Simulation summary

amorphous multicomponent oxide with In, Ga and Zn cations in a mole ratio of 3:1:2, In atom (neighbours O at 2.08, 2.16, 2.20 and 2.29 Å; H at 1.79 Å; nearest metal In at 3.01 Å; 1.79 Å from the defect) at an O vacancy holding two H (charge 0; as two H on metals; the missing O was bonded to 4 In; nearest metals In at 2.1 Å, In at 2.2 Å, In at 2.5 Å, In at 2.5 Å and Ga at 3.6 Å) | LAK on r²SCAN geometries (remark: such values missed their lab check, which had only other elements; a learned potential made the glass) | quadrupole coupling C_Q of ¹¹⁵In: -229 MHz | field-gradient asymmetry η: 0.67
TaI₅(ads) → TaI₄(ads) + I(ads) on TaSi₂(101̄2) (Si termination, Si precoverage 11.8 nm⁻²), surface cell area 1.53 nm² | RPBE//rev-vdW-DF2 (remark: the saddle has no imaginary mode on a rigid slab; the top lies below the separated reactants or products) | energy of the transition state relative to the gas-phase reactant: -0.05 eV
SnS₂/CuBiP₂S₆ heterostructure (monolayer on polar monolayer), polar layer strained to fit √3×√3 on 1×1 cells rotated by 30°, upon reversing its dipole from pointing away from SnS₂ to pointing toward it | optB86b-vdW (remark: not checked against measurements) | change in energy: -1.17 meV/Å² | change in the electrostatic potential step (vacuum above minus below): 0.599 V | change in the conduction band offset (SnS2's edge minus the polar layer's): -0.346 eV | change in the mean electrostatic potential at SnS2's atoms relative to the polar layer's: 0.339 V
low quartz (silica), defect pair of the O vacancy and C substituting for Si, M_tot = 1 μ_B at q = +1, M_tot = 0 μ_B at q = 0, metastable state at q = 0 | DD-r²SCAN (remark: one charge is never the lowest (negative U); one vibration describes it poorly; such barriers missed their lab check, and real ones can be far lower) | classical capture barrier from the configuration-coordinate curves (hole capture at charge 0): 0.38 eV | Marcus capture barrier (hole capture at charge 0): 0.21 eV
zincblende cadmium telluride, Pd substituting for Cd, net spin moment: 3 μB for charge +1, 2 μB for charge 0 | HISS (remark: such values missed their lab check) | emission width at 0 K (electron capture at charge +1): 0.12 eV
gaseous GeCl2(OH)2, name: dichlorodihydroxygermane | binary-encounter-Bethe (BEB) theory on G0W0 levels//ωB97X-D3(BJ) (remark: not checked against measurements) | total electron-impact ionization cross section at 15 eV: 1.16 Å² | total electron-impact ionization cross section at 20 eV: 4.00 Å² | total electron-impact ionization cross section at 30 eV: 8.24 Å² | total electron-impact ionization cross section at 50 eV: 12.0 Å² | total electron-impact ionization cross section at 70 eV: 12.9 Å² | total electron-impact ionization cross section at 100 eV: 12.7 Å²
the aqueous equilibrium [Pt(C3H4N2)(H2O)3]²⁺ + C3H4N2 ⇌ [Pt(C3H4N2)2(H2O)2]²⁺ + H2O, ligand, in any protonation state: imidazole | ωB97M-V/SMD//B3LYP-D4 with 12 explicit outer waters plus a DLPNO-CCSD(T) correction found without them (remark: the same calculation in ωB97M-V/SMD missed its lab check; the method's mean absolute error on like measurements is 2.3 log units) | log10 of the binding constant at 25 °C: 15.1
hydroxylated hexagonal La₂O₃(0001) (10.0 OH/nm²), Cl atom (in Cl4Ta; bonded to Ta; one of 4 alike) of the adsorbed product of the step O-H* + TaCl5 → O-TaCl4* + HCl, adsorption density 0.83 nm⁻² | r²SCAN on r²SCAN+rVV10 geometries (remark: one of several forms of this termination; the surface is metastable, as it has a lower form; the product may have lower forms) | Bader charge of Cl (ground state): -0.59 e | range of the initial-state Cl 2p3/2 shifts over the like atoms (highest less lowest): 0.05 eV
Ru(0001), with a full layer of H in fcc hollows, C atom (bonded to 2 H and 2 C; one of 2 alike) of intact adsorbed BuNH2, coverage 0.99 per nm² | r²SCAN ΔSCF on r²SCAN+rVV10 geometries (remark: not checked against measurements; the hole is probably overscreened in this small cell) | core-level C 1s binding-energy shift (relative to C bonded to 2 H and 2 C in gaseous BuNH2, a mean over 2 such atoms, after adding the adsorbate-free surface's work function): -0.66 eV | final-state (screening) part of the C 1s shift (relative to C bonded to 2 H and 2 C in gaseous BuNH2, a mean over 2 such atoms, after adding the adsorbate-free surface's work function): -1.74 eV
borosilicate glass (BSG) with 4 B atoms per 15 Si atoms (Si₃₀B₈O₇₂ cell), one N2 molecule, at one cell's bottleneck, in a ring of 9 Si, 1 B and 10 O atoms, centred 1.98 Å from the nearest atom of the undisturbed glass, closest contact N to B 2.50 Å, at the transition state | r²SCAN+rVV10 (remark: the glass is a bond-switching model) | harmonic wavenumber of the guest with the glass held still (highest mode): 2490 cm-1 | harmonic wavenumber of the guest with the glass held still (2nd highest mode): 270 cm-1 | harmonic wavenumber of the guest with the glass held still (3rd highest mode): 220 cm-1 | harmonic wavenumber of the guest with the glass held still (4th highest mode): 140 cm-1 | harmonic wavenumber of the guest with the glass held still (5th highest mode): 120 cm-1
hydroxylated anatase TiO2(001), with 4.7 terminal OH per nm², C atom (in C6H16N, which has no bond to the surface; bonded to 3 H and C; one of 3 alike) of reacted NEt3 (turned into C6H16N (with H from the slab, with no bond to the surface)), coverage 0.78 per nm² | r²SCAN+rVV10 (remark: the real surface's full reconstruction is left out; other products may be lower) | bond length C-H: 1.09 Å | bond length C-C: 1.52 Å | height above the adsorbate-free surface's top heavy atom: 2.5 Å
regular Ga atom (as a self-trapping site) near the interface of amorphous SiO2 on amorphous InGaZnO4, 2.0 Å into the amorphous InGaZnO4 from interface 1, at a site bonded to 4 O, Fermi level at the VBM of amorphous InGaZnO4 | HISS (remark: one site in one model; not checked against measurements) | formation energy from the neutral site as built (charge 0): 0.00 eV
elementary step NiCl₂* + Si* → NiCl* + SiCl* on Ni(111) | rev-vdW-DF2 (remark: this method missed its lab check; the saddle is only one stage's, and another may be higher; a lower minimum lies just before the saddle; DFT didn't follow the whole path) | activation barrier from the separately adsorbed reactants: 0.16 eV
zinc-blende GaAs [F-43m], Se on As's site next to Si on As's site, charge 0, atom: Si with 4 Ga at 2.37 to 2.38 Å, part of the defect | PBEsol ΔSCF on r²SCAN geometries (remark: such values missed their lab check; one k-point can split like atoms by about 0.3 eV; the frozen core may make Si's shifts 10 to 20% too large; less sure, as charge may have moved towards the hole) | core-level Si 2p binding-energy shift (relative to Si on Ga's site at charge +1): -2.42 eV
amorphous Ga-Zn-O with Ga:Zn = 1:5, O atom (bonded to 1 Ga and 2 Zn; to 1 Ga and 3 Zn without the defect; 2.52 Å from the defect) at an O vacancy holding two H (charge 0; as two H on metals; the missing O was bonded to 1 Ga and 3 Zn; nearest metals Zn at 1.6 Å, Ga at 2.0 Å, Zn at 2.2 Å, Zn at 2.3 Å and Ga at 3.3 Å) | r²SCAN (remark: not checked against measurements; a learned potential made the glass; with the core hole its sign may differ) | initial-state O 1s binding-energy shift (relative to its element's mean in the defect-free film): -0.13 eV | initial-state O 1s binding-energy shift (relative to the same atom without the defect): -0.31 eV
cyclo[C(CH2CH3)CH2CH2CH2CH2] adsorbed on Co/Si-terminated CoSi2(110) | rev-vdW-DF2 | shortest bond from adsorbate C to surface Si: 2.00 Å | longest C-C bond length within the adsorbate: 1.56 Å
MFM capacitor at V = 0 (film: Pca21 Hf₀.₅Zr₀.₅O₂ (001), both electrodes: TaN (111) with Ta termination), 8 cation planes thick, ordered alloy, rock-salt TaN strained to fit the film, abrupt single-domain model, polarization counted from cubic fluorite, with 1 O removed for each outermost cation at its top interface, polarized toward the top interface | TASK on r²SCAN+rVV10 geometries (remark: not checked against measurements; an electrode reconstructed) | out-of-plane electric field in the film (negative if it opposes the polarization): -3.5 MV/cm
gas-phase dissociative electron attachment e⁻ + C5Me5H → C9H13⁻ (SMILES CC1=C(C)C(C)=C(C)[CH]1) + CH3, parent molecule: pentamethylcyclopentadiene | CCSD(T)//ωB97X-D3(BJ) (remark: not checked against measurements) | thermochemical threshold energy at 0 K: 1.58 eV
4H-SiC [P63mc], vanadium (V, which isn't a vacancy) on Si's site next to interstitial C, 4H polytype, charge +2, spin 1/2, on the quasi-cubic site of Si, about Cs symmetry, nucleus: Si with 4 C at 1.87 to 1.88 Å, 3.27 Å from the atom with the most spin, mean of 2 alike | HSE | net spin on the atom (in its Voronoi cell): 0.010 electrons | net s spin on the atom (in its PAW sphere): 0.003 electrons | net p spin on the atom (in its PAW sphere): 0.004 electrons | net d spin on the atom (in its PAW sphere): 0.003 electrons
Co-decorated Σ3(112)/[11̄0] STGB in fcc-Ir, occupying Ir lattice sites, 1.38 solutes per nm² | PBEsol + Landauer transport (remark: the same calculation in r2SCAN missed its lab check on pure metals' clean boundaries; what a magnetic solute adds depends strongly on the functional; may not be converged) | specific resistance of one spin channel alone (spin up): 1.23 fΩ m² | specific resistance of one spin channel alone (spin down): 1.15 fΩ m²
hydroxylated monoclinic-phase HfO₂ (1̄11), OH site density 2.3 per nm² terminal plus 2.3 per nm² bridging, reaction O-Sn(NMe2)3* + H2O → O-Sn(NMe2)2(OH)* + HNMe2 (co-reactant's ligand exchange; following O-H* + Sn(NMe2)4 → O-Sn(NMe2)3* + HNMe2; the grafted Sn is bonded to two O of the surface), 1.31 nm² surface cell | transition-state theory on r²SCAN+rVV10 (remark: this method missed its lab check on barriers; a higher saddle may lie on the way; the barrier may be largely the molecule's release from another site) | log10 of the rate of crossing the barrier in s⁻¹ (from the gas at 1 Torr, per free site, 400 °C): 2.8 | log10 of the rate constant of crossing the barrier in s⁻¹ (from the adsorbed state, 100 °C): -3.2 | log10 of the rate constant of crossing the barrier in s⁻¹ (from the adsorbed state, 200 °C): 0.4 | log10 of the rate constant of crossing the barrier in s⁻¹ (from the adsorbed state, 300 °C): 2.8 | log10 of the rate constant of crossing the barrier in s⁻¹ (from the adsorbed state, 400 °C): 4.4
NH₃ adsorbed on CH₂CHCH₂-precovered Mo(321) with 2.7 CH₂CHCH₂ per nm², surface cell area 1.11 nm² | r²SCAN+rVV10//rev-vdW-DF2 (remark: the same calculation in rev-vdW-DF2 missed its lab check on clean surfaces) | adsorption energy (negative if bound): -0.88 eV | change in adsorption energy from the clean surface (positive if weaker): 0.41 eV
gas-phase dissociative electron attachment e⁻ + WCl5(OtBu) → WCl5 + OtBu⁻ | r²SCAN-D4//ωB97X-D3(BJ) (remark: not checked against measurements) | thermochemical threshold energy at 0 K: 1.43 eV
RuSi (ruthenium monosilicide) [Pm3̄m, #221], vacancy-mediated migration of Al, substituting for Si, as a complex with a vacant Si site | RPBE on r²SCAN geometries (remark: not checked against measurements; activation energies built on it missed their lab check) | migration barrier (in all three dimensions): 2.36 eV | top of the highest hop in which the guest moves (above the lowest guest-vacancy pair): 2.36 eV